| compound | theory | remark | reaction energy with each species adsorbed separately [eV] |
|---|---|---|---|
| the reaction CH2C(O)CHC(C)O* → CH2C(O)CHCC* + O* on Ru(10-11) | optB88-vdW//rev-vdW-DF2 | not checked against measurements | -0.76 |